Simulation summary

Formula, Space group, Case, Method, Remark, Relative reduction in κ_ph (300 K) [%], Extra thermal resistivity at T = 300 K [m K/kW]
4H-silicon carbide, #186, "substitutional copper on the carbon site, 4H polytype, quasi-cubic (k) C site, neutral, 3 unpaired electrons, 1e20 defects/cm³, averaged over directions", r²SCAN + T-matrix and Boltzmann transport, this method missed its lab check; leaves out scattering by the defect's spin or reorientation, 60, 3.5
cubic carbon, #227, "substitutional scandium dopant, charge -1, no free-carrier scattering, 1e20 defects/cm³", PBEsol (partly with r²SCAN force constants) + T-matrix and Boltzmann transport, "the same calculation in r2SCAN missed its lab check on dopants that give free carriers; may not be converged in the phonon mesh; from a small supercell, whose images affect the defect strongly", 80, 1.7